Simulation summary

Within HSE06+rVV10 on r²SCAN+rVV10 geometries, one Co atom on suspended single-layer 1T-PtS₂ with a closest-spaced pair of V_S, one per face (remark: the same calculation in r2SCAN+rVV10 missed its lab check; the empty opening is metastable) is found to have an energy of the penetration transition state referenced to the adatom on the pristine sheet of -1.61 eV. Within DFT-PBEsol, 2-atom antimony cluster on the (111) surface of rhodium (lowest in energy among the heaped or upright isomers) is found to have a min. d(Sb–Sb), intracluster of 2.60 Å, a nearest-neighbor distance to a surface Rh atom of 2.58 Å, a net Bader charge of the cluster of 0.35 e, a cluster-projected net spin moment, Hirshfeld scheme of 0.9 Bohr magnetons and a binding energy of the cluster to the surface, relative to the free cluster in the same frozen geometry (positive if bound) of 2.77 eV.